Relaxed structures from a DFT study of Pt on Ge's site at the 90° Shockley partial in Ge (Fd-3m)

They can include metastable forms and reference structures, such as a clean host or a free molecule. Learned potentials proposed many of the starting structures, and made any amorphous part.

The defect in the dipole's cell (Ge575Pt, charge -1, net moment 1 μB), relaxed in r2SCAN:
576
Lattice="19.6666 -19.7399 -0.006 21.9507 19.7399 -0.0039 0 0 16.0607" pbc="T T T"
Ge 17.178 -13.562 0.045
Ge 24.103 -13.557 0.041
Ge 19.49 -12.739 0.037
Ge 26.37 -12.687 0.031
Ge 12.452 -10.286 0.033
Ge 19.461 -10.277 -0.005
Ge 14.791 -9.45 -0.002
Ge 10.131 -6.039 0.05
Ge 32.066 6.033 0.042
Ge 34.398 6.946 0.045
Ge 27.414 9.455 -0.003
Ge 29.753 10.291 0.031
Ge 15.828 12.702 0.022
Ge 22.708 12.745 0.035
Ge 18.096 13.569 0.034
Ge 25.02 13.568 0.046
Ge 21.932 -16.855 0.097
Ge 17.274 -16.025 0.084
Ge 7.799 -6.944 0.054
Ge 10.119 -3.516 0.073
Ge 33.157 -3.016 0.1
Ge 5.272 -2.868 0.113
Ge 36.914 2.875 0.091
Ge 9.038 3.03 0.118
Ge 32.05 3.505 0.055
Ge 4.535 3.73 0.101
Ge 17.992 16.023 0.086
Ge 24.915 16.03 0.089
Ge 20.262 16.866 0.092
Ge 39.582 -0.415 0.165
Ge 2.575 0.423 0.195
Ge 37.205 0.407 0.209
Ge 4.933 -0.408 0.266
Ge 32.637 -0.643 0.492
Ge 9.486 0.651 0.551
Ge 30.267 -0.648 1.485
Ge 11.864 0.668 1.495
Ge 16.452 -0.414 1.768
Ge 18.814 0.411 1.831
Ge 25.723 0.427 1.806
Ge 29.776 -10.223 1.941
Ge 32.089 -7.09 1.937
Ge 25.23 -6.988 1.946
Ge 20.665 -6.162 1.947
Ge 27.528 -6.181 1.925
Ge 20.778 -3.7 1.909
Ge 27.588 -3.743 1.884
Ge 13.732 -3.628 1.901
Ge 29.901 -3.037 1.871
Ge 16.136 -2.863 1.896
Ge 23.109 -2.858 1.899
Ge 23.38 -0.404 1.852
Ge 19.104 2.864 1.892
Ge 26.07 2.873 1.906
Ge 12.306 3.049 1.866
Ge 28.472 3.637 1.896
Ge 21.437 3.706 1.903
Ge 14.621 3.754 1.88
Ge 14.678 6.194 1.921
Ge 21.545 6.168 1.944
Ge 16.98 6.996 1.942
Ge 10.12 7.103 1.94
Ge 12.434 10.236 1.946
Ge 15.99 -12.746 2.047
Ge 22.952 -12.732 2.042
Ge 15.969 -10.273 2.01
Ge 22.916 -10.276 1.997
Ge 18.299 -9.454 1.997
Ge 11.286 -9.422 2.042
Ge 25.207 -9.433 1.986
Ge 18.336 -6.989 1.956
Ge 11.303 -6.911 2.045
Ge 34.358 -6.242 2.033
Ge 13.663 -6.113 1.96
Ge 28.54 6.122 1.964
Ge 30.899 6.918 2.036
Ge 23.876 6.994 1.953
Ge 16.998 9.442 1.98
Ge 30.918 9.429 2.04
Ge 23.907 9.461 1.995
Ge 19.289 10.284 1.993
Ge 26.237 10.281 2.009
Ge 19.248 12.741 2.035
Ge 26.211 12.754 2.047
Ge 21.541 13.571 2.047
Ge 18.469 -16.849 2.099
Ge 20.762 -16.02 2.095
Ge 13.665 -13.589 2.061
Ge 20.658 -13.563 2.05
Ge 6.586 -6.144 2.067
Ge 34.296 -3.81 2.087
Ge 6.505 -3.669 2.107
Ge 36.517 -2.884 2.101
Ge 8.825 -2.767 2.12
Ge 33.367 2.777 2.093
Ge 5.685 2.897 2.119
Ge 35.688 3.676 2.089
Ge 7.907 3.827 2.114
Ge 7.849 6.258 2.05
Ge 21.431 16.029 2.092
Ge 23.722 16.859 2.103
Ge 1.45 -0.418 2.189
Ge 40.71 0.425 2.168
Ge 36.131 -0.433 2.264
Ge 6.046 0.445 2.297
Ge 33.744 0.328 2.414
Ge 8.427 -0.324 2.486
Ge 12.933 -0.31 3.579
Ge 29.262 0.317 3.585
Ge 26.868 -0.413 3.771
Ge 15.334 0.425 3.753
Ge 28.631 -7.024 3.934
Ge 30.947 -6.323 3.932
Ge 24.118 -6.145 3.949
Ge 30.948 -3.922 3.899
Ge 17.284 -3.698 3.912
Ge 24.223 -3.687 3.91
Ge 19.644 -2.874 3.912
Ge 26.541 -2.862 3.886
Ge 12.561 -2.759 3.9
Ge 19.921 -0.419 3.855
Ge 22.267 0.429 3.861
Ge 29.636 2.769 3.898
Ge 15.672 2.872 3.88
Ge 22.563 2.883 3.912
Ge 17.992 3.693 3.904
Ge 24.922 3.711 3.915
Ge 11.256 3.933 3.899
Ge 18.094 6.151 3.944
Ge 11.261 6.335 3.936
Ge 13.578 7.035 3.935
Ge 26.37 -12.688 4.047
Ge 12.454 -10.282 4.048
Ge 19.463 -10.274 4.01
Ge 26.339 -10.254 3.998
Ge 14.793 -9.448 4.013
Ge 21.774 -9.445 4
Ge 28.629 -9.442 3.951
Ge 14.825 -6.963 3.973
Ge 21.807 -6.985 3.96
Ge 17.179 -6.164 3.958
Ge 25.027 6.176 3.961
Ge 20.404 6.992 3.957
Ge 27.38 6.979 3.972
Ge 13.579 9.453 3.955
Ge 20.433 9.453 3.996
Ge 27.411 9.462 4.015
Ge 15.87 10.264 3.994
Ge 22.745 10.282 4.008
Ge 29.752 10.293 4.046
Ge 15.836 12.698 4.038
Ge 22.709 12.745 4.048
Ge 21.931 -16.855 4.111
Ge 17.282 -16.02 4.1
Ge 17.182 -13.558 4.06
Ge 24.103 -13.558 4.056
Ge 19.494 -12.736 4.052
Ge 7.798 -6.942 4.07
Ge 10.131 -6.038 4.065
Ge 10.12 -3.515 4.088
Ge 33.169 -3.02 4.109
Ge 5.272 -2.867 4.126
Ge 36.926 2.878 4.109
Ge 9.037 3.03 4.133
Ge 32.08 3.523 4.07
Ge 4.534 3.729 4.115
Ge 32.072 6.046 4.055
Ge 34.405 6.952 4.06
Ge 18.102 13.569 4.05
Ge 25.02 13.569 4.059
Ge 18.003 16.023 4.101
Ge 24.916 16.03 4.103
Ge 20.271 16.866 4.109
Ge 39.614 -0.412 4.191
Ge 2.574 0.423 4.203
Ge 37.257 0.416 4.244
Ge 4.931 -0.407 4.277
Ge 32.715 -0.638 4.511
Ge 9.483 0.651 4.565
Ge 30.35 -0.653 5.501
Ge 11.861 0.667 5.51
Ge 16.453 -0.414 5.791
Ge 25.762 0.425 5.804
Ge 27.534 -6.179 5.939
Ge 20.782 -3.698 5.924
Ge 27.596 -3.739 5.901
Ge 13.732 -3.627 5.918
Ge 29.91 -3.034 5.885
Ge 16.137 -2.863 5.914
Ge 23.115 -2.856 5.916
Ge 23.403 -0.403 5.856
Ge 18.816 0.413 5.861
Ge 19.102 2.865 5.912
Ge 26.076 2.875 5.914
Ge 12.306 3.049 5.882
Ge 28.478 3.645 5.915
Ge 21.435 3.707 5.926
Ge 14.62 3.754 5.897
Ge 14.678 6.194 5.939
Ge 15.972 -10.27 6.025
Ge 22.919 -10.273 6.012
Ge 29.775 -10.223 5.956
Ge 18.301 -9.452 6.013
Ge 25.21 -9.429 6.001
Ge 32.087 -7.087 5.952
Ge 18.338 -6.986 5.971
Ge 25.233 -6.984 5.962
Ge 20.668 -6.16 5.963
Ge 34.361 -6.248 6.045
Ge 13.664 -6.112 5.976
Ge 28.542 6.129 5.973
Ge 21.543 6.17 5.963
Ge 16.981 6.992 5.957
Ge 23.874 6.997 5.975
Ge 10.119 7.102 5.956
Ge 17.001 9.436 5.994
Ge 23.906 9.464 6.014
Ge 12.433 10.238 5.961
Ge 19.291 10.283 6.008
Ge 26.234 10.286 6.026
Ge 18.477 -16.846 6.115
Ge 20.768 -16.016 6.111
Ge 13.669 -13.585 6.077
Ge 20.662 -13.559 6.066
Ge 15.994 -12.743 6.062
Ge 22.955 -12.729 6.057
Ge 11.288 -9.419 6.057
Ge 11.304 -6.909 6.06
Ge 6.584 -6.142 6.082
Ge 34.301 -3.817 6.1
Ge 6.503 -3.667 6.122
Ge 36.522 -2.886 6.112
Ge 8.823 -2.765 6.135
Ge 33.379 2.777 6.113
Ge 5.682 2.897 6.134
Ge 35.697 3.679 6.105
Ge 7.906 3.826 6.129
Ge 7.848 6.257 6.066
Ge 30.903 6.923 6.051
Ge 30.919 9.433 6.054
Ge 19.252 12.739 6.051
Ge 26.209 12.758 6.064
Ge 21.545 13.57 6.063
Ge 21.438 16.027 6.108
Ge 23.728 16.858 6.119
Ge 1.469 -0.417 6.207
Ge 40.74 0.429 6.189
Ge 36.16 -0.431 6.279
Ge 6.04 0.445 6.312
Ge 33.779 0.33 6.446
Ge 8.423 -0.323 6.501
Ge 12.928 -0.31 7.594
Ge 29.296 0.331 7.583
Ge 26.901 -0.41 7.779
Ge 15.326 0.425 7.768
Ge 30.949 -6.313 7.949
Ge 30.959 -3.91 7.92
Ge 17.291 -3.695 7.928
Ge 24.234 -3.681 7.926
Ge 19.655 -2.872 7.93
Ge 26.555 -2.858 7.906
Ge 12.559 -2.759 7.915
Ge 19.951 -0.418 7.874
Ge 22.316 0.424 7.886
Ge 29.649 2.78 7.911
Ge 15.67 2.871 7.896
Ge 22.575 2.881 7.929
Ge 17.989 3.696 7.922
Ge 24.935 3.701 7.934
Ge 11.255 3.934 7.915
Ge 19.466 -10.271 8.025
Ge 26.341 -10.251 8.013
Ge 14.796 -9.445 8.029
Ge 21.777 -9.442 8.015
Ge 28.631 -9.438 7.966
Ge 14.828 -6.96 7.988
Ge 21.812 -6.981 7.975
Ge 28.635 -7.019 7.952
Ge 17.184 -6.162 7.975
Ge 24.123 -6.141 7.965
Ge 18.092 6.155 7.963
Ge 25.033 6.171 7.977
Ge 11.26 6.336 7.952
Ge 13.575 7.039 7.951
Ge 20.403 6.994 7.974
Ge 27.384 6.977 7.987
Ge 13.576 9.46 7.973
Ge 20.433 9.455 8.013
Ge 27.412 9.461 8.028
Ge 15.872 10.256 8.005
Ge 22.744 10.284 8.026
Ge 15.84 12.685 8.047
Ge 21.931 -16.854 8.129
Ge 17.288 -16.017 8.115
Ge 17.186 -13.555 8.075
Ge 24.103 -13.556 8.072
Ge 19.497 -12.733 8.067
Ge 26.37 -12.686 8.062
Ge 12.456 -10.278 8.063
Ge 7.797 -6.941 8.084
Ge 10.13 -6.037 8.08
Ge 10.118 -3.515 8.103
Ge 33.185 -3.02 8.12
Ge 5.272 -2.867 8.145
Ge 36.934 2.88 8.126
Ge 9.036 3.031 8.149
Ge 32.091 3.531 8.085
Ge 4.535 3.73 8.132
Ge 32.077 6.053 8.069
Ge 34.409 6.957 8.075
Ge 29.752 10.295 8.06
Ge 22.708 12.747 8.067
Ge 18.104 13.565 8.063
Ge 25.02 13.57 8.078
Ge 18.006 16.018 8.113
Ge 24.916 16.031 8.122
Ge 20.274 16.864 8.121
Ge 39.633 -0.412 8.201
Ge 2.574 0.423 8.228
Ge 4.931 -0.407 8.298
Ge 37.287 0.42 8.255
Ge 32.733 -0.638 8.517
Ge 9.481 0.652 8.581
Ge 30.372 -0.631 9.51
Ge 11.858 0.668 9.525
Ge 16.451 -0.413 9.799
Ge 20.795 -3.694 9.942
Ge 27.612 -3.731 9.923
Ge 13.732 -3.626 9.931
Ge 29.926 -3.015 9.909
Ge 16.136 -2.862 9.927
Ge 23.135 -2.853 9.938
Ge 23.462 -0.404 9.89
Ge 18.814 0.413 9.865
Ge 25.854 0.412 9.857
Ge 19.104 2.866 9.924
Ge 26.095 2.87 9.935
Ge 12.304 3.049 9.897
Ge 28.49 3.639 9.938
Ge 21.438 3.707 9.938
Ge 14.618 3.755 9.911
Ge 15.975 -10.266 10.041
Ge 22.92 -10.271 10.028
Ge 29.774 -10.219 9.973
Ge 18.305 -9.449 10.028
Ge 25.211 -9.426 10.016
Ge 32.079 -7.072 9.976
Ge 18.343 -6.983 9.987
Ge 25.238 -6.98 9.978
Ge 20.676 -6.157 9.98
Ge 27.538 -6.172 9.955
Ge 13.665 -6.111 9.991
Ge 28.549 6.128 9.989
Ge 14.677 6.194 9.953
Ge 21.545 6.17 9.976
Ge 16.978 6.997 9.975
Ge 23.876 6.995 9.988
Ge 10.119 7.106 9.972
Ge 16.998 9.442 10.014
Ge 23.907 9.462 10.028
Ge 12.428 10.25 9.979
Ge 19.289 10.284 10.025
Ge 26.237 10.28 10.042
Ge 18.473 -16.848 10.135
Ge 20.765 -16.018 10.128
Ge 13.674 -13.58 10.092
Ge 20.661 -13.56 10.082
Ge 15.998 -12.739 10.077
Ge 22.954 -12.728 10.073
Ge 11.29 -9.417 10.072
Ge 11.304 -6.908 10.075
Ge 34.366 -6.267 10.051
Ge 6.585 -6.143 10.098
Ge 34.312 -3.847 10.102
Ge 6.504 -3.668 10.139
Ge 36.523 -2.894 10.12
Ge 33.391 2.781 10.124
Ge 35.703 3.686 10.12
Ge 7.906 3.828 10.145
Ge 7.848 6.26 10.082
Ge 30.907 6.929 10.065
Ge 30.92 9.437 10.067
Ge 19.249 12.74 10.069
Ge 26.211 12.754 10.08
Ge 21.541 13.572 10.08
Ge 21.432 16.03 10.126
Ge 23.724 16.859 10.138
Ge 8.823 -2.766 10.151
Ge 1.458 -0.417 10.231
Ge 40.723 0.426 10.218
Ge 5.684 2.898 10.151
Ge 36.184 -0.437 10.272
Ge 6.043 0.446 10.33
Ge 33.829 0.34 10.431
Ge 8.424 -0.324 10.517
Ge 12.929 -0.31 11.608
Ge 29.505 0.323 11.682
Ge 27.031 -0.433 11.842
Ge 15.329 0.425 11.781
Ge 17.289 -3.696 11.94
Ge 24.253 -3.68 11.948
Ge 19.651 -2.872 11.94
Ge 26.585 -2.863 11.943
Ge 12.56 -2.76 11.93
Ge 19.939 -0.419 11.876
Ge 22.296 0.425 11.88
Ge 29.693 2.798 11.942
Ge 15.671 2.872 11.91
Ge 22.576 2.88 11.94
Ge 17.99 3.696 11.934
Ge 24.938 3.701 11.947
Ge 11.255 3.934 11.93
Ge 19.466 -10.273 12.041
Ge 26.341 -10.248 12.03
Ge 14.798 -9.443 12.044
Ge 21.778 -9.442 12.031
Ge 28.629 -9.432 11.983
Ge 14.829 -6.959 12.003
Ge 21.817 -6.981 11.992
Ge 28.634 -7.011 11.971
Ge 30.936 -6.277 11.971
Ge 17.183 -6.162 11.988
Ge 24.13 -6.139 11.984
Ge 30.944 -3.863 11.973
Ge 18.092 6.155 11.976
Ge 25.034 6.169 11.989
Ge 11.26 6.336 11.966
Ge 13.575 7.038 11.964
Ge 20.403 6.994 11.988
Ge 27.389 6.968 12.006
Ge 13.576 9.457 11.983
Ge 20.433 9.455 12.028
Ge 27.415 9.455 12.045
Ge 15.867 10.266 12.027
Ge 22.744 10.283 12.04
Ge 21.932 -16.854 12.144
Ge 17.277 -16.023 12.134
Ge 17.181 -13.56 12.092
Ge 24.104 -13.555 12.087
Ge 19.494 -12.736 12.083
Ge 26.37 -12.683 12.078
Ge 12.459 -10.274 12.078
Ge 7.798 -6.944 12.101
Ge 10.131 -6.039 12.096
Ge 10.119 -3.515 12.118
Ge 33.198 -3.029 12.096
Ge 36.919 2.873 12.146
Ge 32.106 3.554 12.097
Ge 4.535 3.731 12.147
Ge 32.086 6.066 12.081
Ge 34.414 6.965 12.09
Ge 29.754 10.292 12.077
Ge 15.83 12.699 12.074
Ge 22.708 12.746 12.081
Ge 18.098 13.567 12.081
Ge 25.02 13.568 12.093
Ge 17.995 16.02 12.131
Ge 24.915 16.03 12.137
Ge 20.265 16.865 12.142
Ge 5.271 -2.868 12.159
Ge 39.602 -0.415 12.233
Ge 2.576 0.424 12.244
Ge 9.037 3.03 12.164
Ge 4.932 -0.407 12.313
Ge 37.235 0.408 12.29
Ge 32.64 -0.664 12.36
Ge 9.483 0.652 12.596
Ge 11.861 0.668 13.54
Pt 30.564 -0.478 13.658
Ge 16.453 -0.414 13.813
Ge 25.796 0.405 13.827
Ge 13.732 -3.627 13.946
Ge 16.137 -2.863 13.941
Ge 23.12 -2.857 13.943
Ge 23.424 -0.405 13.874
Ge 18.816 0.413 13.877
Ge 19.104 2.865 13.937
Ge 26.095 2.859 13.941
Ge 12.306 3.049 13.912
Ge 21.438 3.706 13.95
Ge 14.619 3.755 13.926
Ge 22.924 -10.267 14.044
Ge 29.773 -10.222 13.986
Ge 18.3 -9.454 14.043
Ge 25.217 -9.417 14.033
Ge 32.075 -7.084 13.975
Ge 18.338 -6.988 14.001
Ge 25.252 -6.967 13.997
Ge 20.669 -6.161 13.992
Ge 13.664 -6.112 14.006
Ge 27.556 -6.143 13.979
Ge 20.786 -3.698 13.951
Ge 27.682 -3.693 13.958
Ge 29.971 -2.839 13.96
Ge 28.5 3.623 13.962
Ge 28.551 6.112 14.008
Ge 14.677 6.195 13.967
Ge 21.546 6.169 13.99
Ge 16.979 6.996 13.989
Ge 23.877 6.995 14.001
Ge 10.118 7.104 13.986
Ge 16.998 9.441 14.029
Ge 23.907 9.461 14.042
Ge 12.429 10.241 13.988
Ge 19.289 10.285 14.04
Ge 18.473 -16.847 14.148
Ge 20.765 -16.016 14.143
Ge 13.661 -13.593 14.108
Ge 20.662 -13.558 14.097
Ge 15.987 -12.749 14.093
Ge 22.956 -12.725 14.088
Ge 15.969 -10.273 14.056
Ge 11.289 -9.421 14.088
Ge 11.304 -6.91 14.091
Ge 34.345 -6.239 14.077
Ge 6.585 -6.144 14.113
Ge 34.28 -3.807 14.127
Ge 36.505 -2.893 14.141
Ge 33.346 2.766 14.143
Ge 35.674 3.667 14.136
Ge 7.848 6.258 14.096
Ge 30.907 6.919 14.083
Ge 30.92 9.43 14.085
Ge 26.237 10.28 14.056
Ge 19.248 12.741 14.083
Ge 26.211 12.754 14.094
Ge 21.541 13.57 14.094
Ge 21.431 16.028 14.14
Ge 6.504 -3.668 14.153
Ge 8.824 -2.766 14.166
Ge 1.459 -0.418 14.243
Ge 40.725 0.427 14.229
Ge 5.684 2.897 14.166
Ge 7.907 3.826 14.16
Ge 23.722 16.858 14.152
Ge 36.057 -0.455 14.291
Ge 6.044 0.445 14.345
Ge 33.603 0.297 14.409
Ge 8.426 -0.323 14.533
Ge 12.93 -0.31 15.622
Ge 29.2 0.22 15.562
Ge 15.33 0.425 15.795
Ge 30.941 -3.921 15.941
Ge 26.529 -2.864 15.931
Ge 12.56 -2.76 15.945
Ge 19.938 -0.42 15.889
Ge 26.831 -0.418 15.86
Ge 22.294 0.424 15.89
Ge 15.671 2.871 15.924
Ge 17.991 3.694 15.949
Ge 11.257 3.934 15.945
Ge 26.34 -10.252 16.044
Ge 21.772 -9.448 16.045
Ge 28.629 -9.441 15.997
Ge 14.825 -6.964 16.018
Ge 21.805 -6.989 16.005
Ge 28.634 -7.022 15.984
Ge 30.948 -6.323 15.981
Ge 17.18 -6.165 16.003
Ge 24.113 -6.149 15.995
Ge 17.287 -3.698 15.955
Ge 24.22 -3.694 15.957
Ge 19.649 -2.874 15.954
Ge 29.617 2.69 15.962
Ge 22.574 2.88 15.952
Ge 24.937 3.7 15.952
Ge 18.093 6.154 15.991
Ge 25.034 6.168 16.002
Ge 11.261 6.336 15.981
Ge 13.576 7.038 15.979
Ge 20.404 6.993 16.002
Ge 27.387 6.97 16.017
Ge 13.576 9.457 15.997
Ge 20.433 9.454 16.042
Ge 15.867 10.268 16.039
Ge 22.744 10.283 16.054
